Calculations on a regular Si-Si bond with 2 added F atoms near the SiO₂/Si₀.₇₅Ge₀.₂₅(001) interface, Si₀.₇₅Ge₀.₂₅ strained to Si (located in Si₀.₇₅Ge₀.₂₅, interface 1 at a distance of 1.6 Å) with HSE06 (remark: one site in one model; shallow levels aren't counted; its depth differs with its charge) yield a stable charge state for E_F from E_V to E_C in Si₀.₇₅Ge₀.₂₅ of 0.00 e.